According to PET-OMat-S (machine-learned potential), Ti2MoSn [P4/mmm, tetragonal] has a minimum optical phonon frequency ω_min at the Γ point (imaginary modes negative) of 133.5 cm^-1. According to BEEF-vdW, Ba2Pd3Ga [Pmm2, orthorhombic] has an enthalpy of formation of -0.64 eV per atom. According to rMGGAC, ordered In0.75Al0.25P0.25As0.75 [Pmm2, orthorhombic] (remark: doubtful: the run may have ended in a false, metastable or unconverged electronic or spin state) has a theoretical electronic band gap of 1.68 eV. At the PBEsol level, Zr2AuZn [I4/mmm, tetragonal] (remark: doubtful) shows an unscreened plasma energy averaged over polarisation directions of 6.026 eV and a bare in-plane plasma frequency ω_p,ab of 6.473 eV.